CHGNet 0.3.0+D3(BJ) (machine-learned potential) run on Cd2SeSO8 (Amm2), +0.8% biaxial strain in the (001) plane finished: cell volume per atom = 13.8 Å3/atom